First-principles data

The etch step (*Ge)(*Si)(*SiH)GeF + HF(g) → (*Si)(*SiH)GeF2 + *GeH (HF breaking the Ge-Ge back bond) on (100) surface of Si0.5Ge0.5 in the 2×1 reconstruction with one H at each end of every dimer (reacting Ge with initial Ge–F 1.77 Å, Ge–Si 2.40 and 2.47 Å and Ge–Ge 2.44 Å, 2.44 Å bond cleaved, 1.22 nm² supercell) was studied in r2SCAN+rVV10 (remark: one random arrangement of the alloy), where its zero-point correction to the activation barrier (from the adsorbed state) equals -0.14 eV, its zero-point correction to the transition-state energy (relative to the separated reactants) equals -0.07 eV, its zero-point correction to the adsorption energy before reaction equals 0.08 eV and its zero-point correction to the reaction energy (from the separated reactants to the product) equals 0.01 eV.
Within r2SCAN+rVV10, the etch step (*O)3SiF + HCl(g) + H2O(g) → (*O)2SiClF + *OH + H2O(g) (HCl breaking the Si-O back bond, with H2O as the proton's relay) on α-cristobalite SiO2(101) surface with 4.9 single silanols/nm² (supercell cross-section 1.63 nm²) (remark: a proton is already shared or passed in the adsorbed state) is found to have a zero-point correction to the activation barrier (from the adsorbed state) of -0.05 eV and a zero-point correction to the co-adsorption energy of both molecules before reaction of 0.26 eV.
Within r2SCAN+rVV10, the reaction O-H* + O-Ga(OH)2* → (O)2Ga(OH)* + H2O (condensation; following O-H* + GaMe3 → O-GaMe2* + CH4 and then O-GaMe2* + H2O → O-GaMe(OH)* + CH4 and then O-GaMe(OH)* + H2O → O-Ga(OH)2* + CH4; the grafted Ga is bonded to one O and one OH of the surface) on hydroxylated monoclinic HfO2(-111), with 2.3 terminal OH and 2.3 bridging OH per nm² (1.31 nm² cell) is found to have a zero-point correction to the activation barrier of -0.08 eV and a zero-point correction to the reaction energy (to the separated products) of -0.08 eV.